[DD-PBE0 on HSE06 geometries] hexagonal La2O3 (space group P-3m1), Hf on La's site next to a vacancy of O, charge -3, spin 1, on the O site with 4 La at a mean 2.39 Å, about Cs symmetry, nucleus: La with 7 O at 2.39 to 2.82 Å, 6.58 Å from the atom with the most spin (remark: hardly checked against measurements for such a metal; the ground state is unsure; the orbital term is left out, and may be large; the isotropic part lacks core polarization): isotropic ¹³⁹La hyperfine coupling a = 6.66 MHz, axial ¹³⁹La hyperfine coupling b (A∥ = a + 2b) = -0.28 MHz